Computed values

crystal; system; method; remark; log10(k/s⁻¹) for barrier crossing from the adsorbed state at 25 °C; log10(k/s⁻¹) for barrier crossing from the adsorbed state at 250 °C; log10(k/s⁻¹) for barrier crossing from the adsorbed state at 600 °C
α-cristobalite SiO₂(101) with 4.9 OCH₃ per nm²; etch step (*O)3Si(OCH3) + HF(g) + H2O(g) → (*O)3SiF + CH3OH(g) + H2O(g) (HF replacing OCH3, with H2O as the proton's relay), 1.63 nm² cell; transition-state theory on r²SCAN+rVV10; "this method missed its lab check on barriers; the products lie above the transition state"; -2.5; 3.3; 6.3